Calculated properties

With r2SCAN meta-GGA, we obtain for a neutral selenium-site vacancy (V_Se) (site 1 of 4) in a sheet of Hf3 Se8 Ta1 (36-atom cell) an average DOS within approximately ±0.4 eV of the Fermi level of 0.259 states/eV per atom.

With DFT (PBEsol), we obtain for Ni5 Pt1 Se8 (I-4m2, tetragonal) an average DOS within approximately ±0.4 eV of the Fermi level of 0.572 states/eV per atom.

With DFT (PBEsol), we obtain for Ca2RuPt3Si4 (P-4m2) an average DOS within approximately ±0.4 eV of the Fermi level of 0.381 states/eV per atom.

Calculations on a neutral tantalum interstitial (Ta_i) in Mo2 Se5 Ta2 Te3 (P3m1, trigonal) (36-atom cell) with r2SCAN meta-GGA (remark: doubtful: the cells may differ in a second way, such as a distortion that only some of them made, so their differences needn't come from the stated change) yield an average DOS within approximately ±0.4 eV of the Fermi level of 0.346 states/eV per atom, a total magnetization of the cell of 0.000 μB and a largest local magnetic moment (spin contribution) of 0.000 μB.